Compound & Symmetry & Case & Method & Remark & γ$_{surf}$ [J/m^2] \\
\hline
Sr$_4$Ca$_{11}$CrO$_{16}$ & No. 139 & (100) facet & DFT-r2SCAN & may be polar & 0.7 \\
TiV$_4$W & No. 216 & (110) facet & DFT-r2SCAN & - & 2.8 \\
Ga$_2$SeS$_2$ & No. 109 & (101) facet & r2SCAN+rVV10 & may be polar & 0.7 \\
C14 YMg2 & P63/mmc & (0001) surface & DFT-r2SCAN & - & 1.0 \\